Compound  Space group  System  Functional  Result
Hf3Sn2  P4/mbm  -  r2SCAN+SOC  average DOS within approximately ±0.2 eV of the Fermi level 0.647 states/eV per atom
tetragonal SmBi2O4Cl  P4/mmm  -  PBEsol  average DOS within approximately ±0.2 eV of the Fermi level 0.744 states/eV per atom; spin polarization around the Fermi energy 99.47 %; largest local magnetic moment (spin contribution) 4.965 Bohr magnetons
Zr2AgNiCu2In2  P-4m2  -  optPBE-vdW  average DOS within approximately ±0.2 eV of the Fermi level 0.278 states/eV per atom
tetragonal PuSe2  P4/nmm  -  LDA  average DOS within approximately ±0.2 eV of the Fermi level 2.297 states/eV per atom; spin polarization around the Fermi energy 92.85 %; largest local magnetic moment (spin contribution) 4.977 Bohr magnetons
rhombohedral CaLa2IrO6  R-3  on the lattice of CaLa2CoO6  vdW-DF-cx  average DOS within approximately ±0.2 eV of the Fermi level 0.497 states/eV per atom; spin polarization around the Fermi energy -73.28 %; largest local magnetic moment (spin contribution) 0.557 Bohr magnetons
tetragonal ScCr4C4  I4/m  +0.5% uniaxial strain along [110]  PBEsol  average DOS within approximately ±0.2 eV of the Fermi level 0.756 states/eV per atom; ΔE vs. the undeformed cell 0.089 meV atom⁻¹; uniaxial stress (tension positive) 0.848 GPa
Ti3S4SeTe  P3m1  at 4 GPa  LAK  average DOS within approximately ±0.2 eV of the Fermi level 0.302 states/eV per atom
orthorhombic Al4NP2Sb  Amm2  +4.5% shear strain between [010] and [001]  LAK  average DOS within approximately ±0.2 eV of the Fermi level 0.114 states/eV per atom
hexagonal TaMnGaC  P-6m2  -  r2SCAN  average DOS within approximately ±0.2 eV of the Fermi level 0.233 states/eV per atom; spin polarization around the Fermi energy -25.38 %; largest local magnetic moment (spin contribution) 3.206 Bohr magnetons
cubic CoCu4In  F-43m  -  PBEsol  average DOS within approximately ±0.2 eV of the Fermi level 0.781 states/eV per atom; spin polarization around the Fermi energy -51.07 %; largest local magnetic moment (spin contribution) 1.087 Bohr magnetons
γ-TiAl  -  +2.25% uniaxial strain along [110], other dimensions held  LDA  average DOS within approximately ±0.2 eV of the Fermi level 0.928 states/eV per atom; Fermi velocity averaged over the Fermi surface 3.615 10⁵ m/s; ΔE vs. the undeformed cell 4.308 meV atom⁻¹; uniaxial stress (tension positive) 3.951 GPa
Sc6Ga2N  Fm-3m  -  HSE06  average DOS within approximately ±0.2 eV of the Fermi level 0.765 states/eV per atom; isotropic shear modulus μ (Hill approximation) 57.56 GPa; Hill Young's modulus E_H 141.0 GPa; C11 143.7 GPa; C12 56.45 GPa; C44 69.31 GPa